r²SCAN run on diamond-cubic Ge (Fd-3m), S on Ge's site next to interstitial F, at the measured lattice, charge +1 finished: Bader charge of Ge (one atom 0.6 Å from the defect's centre) = 0.45 e, Bader charge of Ge (mean over 3 atoms 2.6 Å from the defect's centre) = 0.02 e, Bader charge of Ge (mean over 3 atoms 4.0 Å from the defect's centre) = 0.24 e, Bader charge of Ge (mean over 3 atoms 4.1 Å from the defect's centre) = 0.12 e, Bader charge of Ge (mean over 4 atoms 4.6 Å from the defect's centre) = 0.00 e, Bader charge of Ge (mean over 3 atoms 4.8 Å from the defect's centre) = 0.04 e